Calculated properties

## In2AgNaSe3Te (space group P1, no. 1)
DFT (PBEsol) results
remark: doubtful: the cell and its end members may not have kept one structure
mixing energy relative to Ag2In2Se3Te and Na2In2Se3Te in the C2 structure: 11.05 meV/atom